Task: estimate the hybrid DFT (HSE06) result for C on Si's site with added F near the interface of nitrided SiO2 on the polar faces of 4H-SiC (3.2 Å into the 4H-SiC from interface 1, the Si face, (0001), of 4H-SiC against nitrided SiO2) (remark: one site in one model; the passivant doesn't stay bonded at the defect; this method missed its lab check).
Answer: thermodynamic transition level ε(+1/0) relative to the 4H-SiC valence band maximum 0.94 eV